At the ωB97M-V/C-PCM//B3LYP-D4 level, the acidic hydrolysis of SiCl2(OH)-Cl with H3O⁺ in aqueous solution (Si–Cl bond scission) (3 extra explicit H2O, [etchant] = 1 M, associative pathway) (remark: this method missed its lab check; probably too high, as the hydronium must stay beside the bond) shows a Gibbs energy barrier at 25 °C (largest rise from the reactants or any minimum reached first) of 85.8 kJ/mol and a log10 of the Eyring rate per bond in s⁻¹ (25 °C, 1 mol/L of etchant) of -2.2.
According to PBE0-D3(BJ)/SMD//B3LYP-D4, the aqueous cleavage of the Si-O bond of SiF3-OSi(OH)3 (a cluster model of SiO2) by H3PO4 with H3O⁺ (3 further explicit waters, etchant at 1 mol/L, its parts already together, a second alternative to the lowest path found, associative path) (remark: this method missed its lab check) has a Gibbs energy barrier at 25 °C (largest rise from the reactants or any minimum reached first) of 57.9 kJ/mol.